First-principles data

r2SCAN+rVV10 gives NaCdInCl6 (P-31c) a nearest neighbours (In–Cl) of 2.53 Å, a nearest neighbours (Cd–Cl) of 2.62 Å and a nearest neighbours (Na–Cl) of 2.80 Å.
r2SCAN predicts that La2Ag3AuAl4 (P-4m2) has a nearest neighbours (Ag–Al) of 2.58 Å, a nearest neighbours (Au–Al) of 2.62 Å and a nearest neighbours (La–Ag) of 3.40 Å.